Formula; Symmetry; Case; Functional; Nuclear quadrupole splitting of Au [mm/s]; Gold electric field gradient (Vzz) [×10²¹ V/m²]; (Vxx − Vyy)/Vzz at the Au site
Mg4PtAu2; R-3m; 197Au Mössbauer spectrum; r2SCAN; -0.67; -6.27; 0.00